With r²SCAN+D3(BJ)-ATM, we obtain for monoclinic ZrHf2N4 (Pm) (remark: doubtful) a directionally averaged hole effective mass (harmonic mean) of 2.720 m0.
Calculations on monoclinic ordered Si0.5Ge0.5 (C2/c) (P = 1.5 GPa) with PBE yield a directionally averaged hole effective mass (harmonic mean) of 0.146 m0.
With PBEsol+D3, we obtain for trigonal ordered GaTe0.25Se0.5S0.25 (P3m1) a directionally averaged hole effective mass (harmonic mean) of 0.224 m0.
With PBEsol, we obtain for monoclinic ordered InGa0.5Al0.5O3 (Cm) ((001) biaxial strain, ε∥ = +2%, ε⊥ = 0) a directionally averaged hole effective mass (harmonic mean) of 3.207 m0, an E_strain of 8.724 meV atom⁻¹ and an average in-plane stress (tensile positive) of 6.080 GPa.
Calculations on cubic TiO2 (Fm-3m) (constrained to the ZrO2 lattice) with PBE yield a directionally averaged hole effective mass (harmonic mean) of 0.571 m0. When unstrained TiO2 (anatase, I41/amd) is measured, the hole mass is 0.8 m_e.
With PBE, we obtain for trigonal SnZnSeTe (P3m1) a directionally averaged hole effective mass (harmonic mean) of 0.479 m0.
With PBEsol, we obtain for InGa3Al2N6 (P3m1) (+2% biaxial strain in the (11-20) plane, other dimensions held) a directionally averaged hole effective mass (harmonic mean) of 0.631 m0, an E_strain of 11.96 meV atom⁻¹ and an average in-plane stress (tensile positive) of 8.052 GPa.
With non-SCC DFTB+LJ (tight binding), we obtain for a two-dimensional (2D) nanosheet of MoS2 a directionally averaged hole effective mass (harmonic mean) of 0.695 m0.
Calculations on CsPbCl2Br (P4/mmm) (-1% uniaxial strain along [100]) with PBEsol yield a directionally averaged hole effective mass (harmonic mean) of 0.159 m0, an E_strain of 0.748 meV atom⁻¹ and a σ (uniaxial, tension positive) of -0.594 GPa.
With PBE+D4, we obtain for Cd3ZnTe2Se2 (Pm) (-2.25% biaxial strain in the (001) plane) a directionally averaged hole effective mass (harmonic mean) of 0.163 m0.
With rev-vdW-DF2, we obtain for tetragonal SrPbTi2O6 (I4mm) (remark: doubtful) a directionally averaged hole effective mass (harmonic mean) of 1.005 m0.
Calculations on cubic SiO2 (Fd-3m) ([001] axis strained uniaxially by +3.6%) with r²SCAN (remark: doubtful) yield a directionally averaged hole effective mass (harmonic mean) of 1.380 m0.
Calculations on trigonal Ba3ZrPb2O9 (P-3m1) with r²SCAN (remark: doubtful) yield a directionally averaged hole effective mass (harmonic mean) of 0.829 m0.
Calculations on triclinic Cd3Br4Cl2 (P-1) (-3.6% biaxial strain parallel to (100)) with r²SCAN (remark: doubtful) yield a directionally averaged hole effective mass (harmonic mean) of 1.184 m0.
With LDA, we obtain for Y2PbSnO6 (R-3) a directionally averaged hole effective mass (harmonic mean) of 4.338 m0.
With PBEsol, we obtain for rhombohedral In2AlN3 (R3) a directionally averaged hole effective mass (harmonic mean) of 0.300 m0.
Calculations on Ti2SnO6 (C2) (+2% biaxial strain in the (001) plane) with r²SCAN (remark: doubtful) yield a directionally averaged hole effective mass (harmonic mean) of 4.539 m0.
Calculations on orthorhombic Sr2YInSe5 (Cmc2_1) (constrained to the Ba2YInSe5 lattice) with LDA yield a directionally averaged hole effective mass (harmonic mean) of 0.574 m0.
Calculations on Sr2CaTi2O7 (I4mm) (+2.25% shear strain between [001] and [110]) with PBE (remark: doubtful: the cells may differ in a second way, such as a distortion that only some of them made, so their differences needn't come from the stated change) yield a directionally averaged hole effective mass (harmonic mean) of 1.361 m0, an E_strain of 0.454 meV atom⁻¹ and a σ_shear of 1.365 GPa.
With r²SCAN, we obtain for orthorhombic K2TeOF4 (Cmcm) (P = 4.5 GPa) (remark: doubtful) a directionally averaged hole effective mass (harmonic mean) of 5.899 m0.
With PBEsol, we obtain for orthorhombic BAl5As6 (Pmm2) a directionally averaged hole effective mass (harmonic mean) of 0.207 m0.
With r²SCAN, we obtain for monoclinic ordered Ge0.25Si0.75O2 (C2) a directionally averaged hole effective mass (harmonic mean) of 2.381 m0.
With revPBE, we obtain for rhombohedral ordered LiTa0.5Nb0.5O3 (R-3) ([11-20] axis strained uniaxially by +0.5%) (remark: doubtful) a directionally averaged hole effective mass (harmonic mean) of 1.756 m0.
Calculations on rhombohedral ordered Cd0.2Zn0.8S (R3m) with r²SCAN yield a directionally averaged hole effective mass (harmonic mean) of 0.591 m0.